{"formula": "cubic AlZr3", "sg": "Pm-3m", "case": "antisite Zr on the Al sublattice (ZrAl)", "xc": "r²SCAN + dilute-defect thermodynamics", "remark": "not checked against measurements", "effective defect formation energy in the stoichiometric compound at low temperature [eV]": 0.86}